Crystal  Space group  Method  ρ_calc [g cm⁻³]  E_coh per atom [eV atom⁻¹]
Cu2SiO4  P2/c, #13  r2SCAN  5.04  5.05